Calculated properties

RbB6 in Pm-3m; r2SCAN; difference in reflectivity between polarization directions at a wavelength of 800 nm 0 points
K5C3N6 in Im-3m, cubic; r2SCAN; difference in reflectivity between polarization directions at a wavelength of 800 nm 0 points